We ran PBEsol on Al5Sb3Te3 (Pmm2) and found that its hole mass (harmonic mean over directions) is 0.580 m_e, its shear modulus (Hill average) is 20.07 GPa, its Young's modulus (Hill average) is 50.93 GPa, its Poisson's ratio (Hill average) is 0.269 and its longitudinal speed of sound in a polycrystal is 3.804 km/s.

When Ga3In3SeS2Te3 (P1) is calculated with rVV10 (remark: doubtful: the gap is so narrow that the bands may be inverted), the hole mass (harmonic mean over directions) is 0.181 m_e.

We ran r2SCAN on TiSiC2 (P-4m2) and found that its hole mass (harmonic mean over directions) is 0.741 m_e.

We ran r2SCAN+D4 on Mg2AsN3 (Cmc21) and found that its hole mass (harmonic mean over directions) is 1.315 m_e.

When AgYS2 (I41/amd) is calculated with PBEsol, the hole mass (harmonic mean over directions) is 0.424 m_e.

We ran TASK on magnesium cadmium mercury sulfide (MgCdHg2S4) (I-42m) and found that its hole mass (harmonic mean over directions) is 0.448 m_e.

When Bi2Sb2SeSTe4 (P2/m) is calculated with r2SCAN+D3(BJ), the hole mass (harmonic mean over directions) is 0.140 m_e, the highest zone-centre vibration of the computed cell is 186.9 cm⁻¹ and the energy of mixing from BiSbSeTe2 and BiSbSTe2 in the P2/m structure is 3.957 meV/atom.

When Y2AgAsTe2 (I-4m2) is calculated with mBEEF, the hole mass (harmonic mean over directions) is 0.715 m_e.

When MgSiO3 (R3c) is calculated with rMS-RPBEl, the hole mass (harmonic mean over directions) is 1.830 m_e.

We ran r2SCAN on MgPb4Se2Te3 (R3m) and found that its hole mass (harmonic mean over directions) is 0.169 m_e.

We ran r2SCAN on Cu2Sc2S2TeSe (Cm) and found that its hole mass (harmonic mean over directions) is 0.304 m_e, its highest zone-centre vibration of the computed cell is 311.4 cm⁻¹ and its energy of mixing from ScCuSSe and ScCuSTe in the C2/m structure is 12.54 meV/atom.

When Ga2AlB3N2P4 (Cm) is calculated with EV93, the hole mass (harmonic mean over directions) is 0.384 m_e.

We ran HSE06 on GeSn3Te3Se (Amm2) (remark: doubtful: the gap is so narrow that the bands may be inverted) and found that its hole mass (harmonic mean over directions) is 0.043 m_e.

When zirconium tin platinum sulfide (Zr2SnPtS8) (P3m1) is calculated with HLE17, the hole mass (harmonic mean over directions) is 3.296 m_e.

When Hg4Mg2Se5S (Cm) is calculated with r2SCAN, the hole mass (harmonic mean over directions) is 0.180 m_e, the highest zone-centre vibration of the computed cell is 330.8 cm⁻¹ and the energy of mixing from MgHg2S3 and MgHg2Se3 in the Imm2 structure is -3.055 meV/atom.

When barium tin nitride (BaSnN2) (I-42d) is calculated with PBEsol, the hole mass (harmonic mean over directions) is 1.235 m_e, the shear modulus (Hill average) is 32.25 GPa, the Young's modulus (Hill average) is 86.07 GPa, the elastic constant C11 is 196.2 GPa, the elastic constant C12 is 67.53 GPa and the elastic constant C13 is 65.09 GPa.

We ran r2SCAN on GaPTe2Se2 (P1) (remark: doubtful) and found that its hole mass (harmonic mean over directions) is 0.688 m_e.

We ran OFR2 on In3Ga5N8 (P3m1) and found that its hole mass (harmonic mean over directions) is 0.273 m_e.

We ran PBEsol+D3 on Li3ClIBr (Cc) (remark: doubtful) and found that its hole mass (harmonic mean over directions) is 1.589 m_e.

When sodium gold copper selenide (Na2AuCuSe2) (C2/m) is calculated with r2SCAN (remark: doubtful), the hole mass (harmonic mean over directions) is 0.387 m_e.

We ran HSE06 on Cs2CaI3Cl (Immm) (remark: doubtful) and found that its hole mass (harmonic mean over directions) is 1.576 m_e.

When strontium beryllium phosphide (SrBe2P2) (P-3m1) is calculated with BEEF-vdW, the hole mass (harmonic mean over directions) is 0.293 m_e.

When AgLuFr2I2Br4 (I4/mmm) is calculated with r2SCAN, the hole mass (harmonic mean over directions) is 0.594 m_e and the highest zone-centre vibration of the computed cell is 168.7 cm⁻¹.

We ran r2SCAN+rVV10 on InB4PAs4 (I-4) and found that its hole mass (harmonic mean over directions) is 0.263 m_e.